(11-20)-oriented Mg₂Zn₃S₅ surface (R3m), 5.8 Å film by WC (remark: doubtful: it includes the strain energy of another functional's geometry) -> surface energy γ 0.62 J/m2
(010)-oriented IrIn₂ surface (Fddd), 10.0 Å film by GGA-PBE -> surface energy γ 0.91 J/m2
(110)-oriented AlBAs₂ surface (C2/m), 7.0 Å film by SevenNet-0 (machine-learned potential) -> surface energy γ 0.68 J/m2
(10-10)-oriented wurtzite CdTe surface, 4.0 Å film by PET-OMAD-S (machine-learned potential) -> surface energy γ 0.22 J/m2
(110)-oriented MgLu₂Ga surface (Fm-3m), 7.5 Å film by SevenNet-0 (machine-learned potential) -> surface energy γ 0.69 J/m2
(100)-oriented CaBeTiPb₂ surface (P4/nmm), 4.5 Å film by SevenNet-0 (machine-learned potential) -> surface energy γ 0.59 J/m2
WMoN2 (P-6m2), (11-20) surface, 8.5 Å film by PET-OMAD-S (machine-learned potential) -> surface energy γ 2.04 J/m2
(11-20)-oriented GaAlAs₂ surface (P3m1), 6.0 Å film by WC (remark: doubtful: it includes the strain energy of another functional's geometry) -> surface energy γ 0.74 J/m2